* orthorhombic BeCu₂SnSe₄ (#39): r²SCAN formation enthalpy -0.42 eV/atom
* Sc2BiSb (P3m1), P3m1 order with 25% unlike pairs: HSE06 electronic density of states near the Fermi level (within about 0.4 eV) 0.150 states/eV per atom
* monoclinic Cd₄HgS₄Te (#8): SevenNet-0+D3(BJ) (machine-learned potential) formation enthalpy -0.53 eV/atom
* triclinic C₁₈H₁₂N₂Se₂ (#2), at 2 GPa: LDA electronic density of states near the Fermi level (within about 0.4 eV) 0.057 states/eV per atom